Simulation summary

- reaction Hf(N(CH3)2)(NH2)(Cp)* + H* → Hf(NH2)(Cp)* + HN(CH3)2* on Hf/N-terminated HfN(100): rev-vdW-DF2 (remark: the saddle is only one stage's, and another may be higher; DFT didn't follow the whole path) Hf-N distance in the transition state (breaking bond) 2.31 Å, N-H distance in the transition state (forming bond) 1.33 Å, magnitude of the transition state's imaginary frequency (rigid slab) 1190 cm-1, net Bader charge on the adsorbate in the transition state -0.60 e, zero-point correction to the forward barrier -0.09 eV